{"compound": "V7Ir", "space_group": "I4/mmm", "method": "r²SCAN", "mean atomic volume [Å3/atom]": 13.2}
{"compound": "Ni2V4O9", "space_group": "Cc", "method": "r2SCAN+U", "mean atomic volume [Å3/atom]": 9.9}
{"compound": "Na2 S6 U2 Zr1", "space_group": "C2/m, No. 12", "method": "r²SCAN", "mean atomic volume [Å3/atom]": 24.6}
{"compound": "C12H12I2N2Zn", "space_group": "C2/c, No. 15", "method": "r2SCAN+rVV10", "mean atomic volume [Å3/atom]": 12.1}
{"compound": "Ag2 As1 Bi1 Sr2", "space_group": "P-6m2, No. 187", "method": "r2SCAN+rVV10", "mean atomic volume [Å3/atom]": 27.1}
{"compound": "MnFe2Zn6", "space_group": "C2/m", "method": "r²SCAN", "mean atomic volume [Å3/atom]": 13.4}
{"compound": "Co2 Cu1 Sc5", "space_group": "I4/mcm, No. 140", "method": "r²SCAN", "mean atomic volume [Å3/atom]": 18.3}
{"compound": "Ag1 Al2 Zr1", "space_group": "P4/mmm, No. 123", "method": "r²SCAN", "mean atomic volume [Å3/atom]": 17.6}
{"compound": "B1 Br3 Rb1", "space_group": "Pnnm, No. 58", "method": "r2SCAN+rVV10", "mean atomic volume [Å3/atom]": 28.3}
{"compound": "Cu1 Ru4 Ti5", "space_group": "P4/mmm, No. 123", "method": "r²SCAN", "mean atomic volume [Å3/atom]": 14.4}
{"compound": "K2 Li1 O4 Sb1", "space_group": "I-4, No. 82", "method": "r²SCAN", "mean atomic volume [Å3/atom]": 16.2}
{"compound": "Br1 F1 Pu1", "space_group": "P4/nmm, No. 129", "method": "r²SCAN", "mean atomic volume [Å3/atom]": 21.2}
{"compound": "GdPd2Si2", "space_group": "I4/mmm", "method": "r²SCAN", "mean atomic volume [Å3/atom]": 17.2}
{"compound": "Ag1 Mn1 Te2", "space_group": "P1, No. 1", "method": "r2SCAN+rVV10", "mean atomic volume [Å3/atom]": 26.7}
{"compound": "Ir1 Ni3 Ti4", "space_group": "R-3m, No. 166", "method": "r²SCAN", "mean atomic volume [Å3/atom]": 13.8}
{"compound": "Ni2Fe3Sn(PO4)6", "space_group": "R3", "method": "r2SCAN+U", "mean atomic volume [Å3/atom]": 12.1}